First-principles data

## monoclinic O<sub>3</sub>SrTe (space group P2<sub>1</sub>/c), (100) slab, outermost layer O, subsurface Te
r2SCAN meta-GGA results
average surface stress (f<sub>xx</sub> + f<sub>yy</sub>)/2 (positive in tension): 0.8 N/m

## rhombohedral AsCdGaS (space group R3m), F on the S site (FS)
r2SCAN with HSE06 band edges results
luminescence band width at 300 K for capture of a hole by the defect with charge -1: 0.37 eV

## α-O<sub>6</sub>P<sub>2</sub>Zn, N on the O site (NO), Wyckoff position 8f (0.15, 0.49, 0.46)
r2SCAN with HSE06 band edges results
remark: further charges may be stable
acceptor ionization energy (0/-1): 2.47 eV
(0/-1) defect level below the bottom of the conduction band: 4.61 eV

## MgIn2S4 (space group Fd-3m), Mg vacancy
r2SCAN with HSE06 band edges results
remark: further charges may be stable
(+4/+2) defect level above the top of the valence band: 0.81 eV
(+4/+2) defect level below the bottom of the conduction band: 1.94 eV
(+2/-2) defect level above the top of the valence band: 1.14 eV
(+2/-2) defect level below the bottom of the conduction band: 1.61 eV

## AgGa<sub>0.367</sub>In<sub>0.633</sub>O<sub>2</sub> (space group R-3m), random solid solution
HSE06 hybrid DFT results
computed band gap including spin-orbit coupling: 1.70 eV
computed minimum direct band gap over the sampled k-points: 2.77 eV
computed band gap bowing parameter: 0.28 eV

## orthorhombic In<sub>4</sub>PtSr (space group Cmcm), (100) slab, outermost layer In4PtSr, subsurface In4PtSr
r2SCAN meta-GGA results
average surface stress (f<sub>xx</sub> + f<sub>yy</sub>)/2 (positive in tension): 1.3 N/m

## monoclinic C<sub>10</sub>H<sub>12</sub>CuN<sub>2</sub>O<sub>8</sub>S<sub>2</sub> (space group P2<sub>1</sub>/c)
HSE06 hybrid DFT results
computed monolayer band gap: 4.40 eV

## tetragonal HgMgSe<sub>2</sub> (space group P-4m2), Hg vacancy (VHg)
r2SCAN+rVV10 with HSE06 band edges results
remark: further charges may be stable
(+2/0) defect level above the top of the valence band: 0.38 eV
(+2/0) defect level below the bottom of the conduction band: 1.13 eV
(-1/-2) defect level above the top of the valence band: 0.89 eV
(-1/-2) defect level below the bottom of the conduction band: 0.62 eV